DFT results

Crystal	System	Theory	Remark	C_Q(¹⁷O) [MHz]
a-InGaZnO4 cooled at a rate of 270 × 10¹² K/s	O atom (bonded to 1 In, 2 Ga and 1 Zn at 1.94 to 2.26 Å), defect-free, quenched sample 4	HSE06 on r2SCAN geometries	such values missed their lab check; a learned potential made the glass	-2.22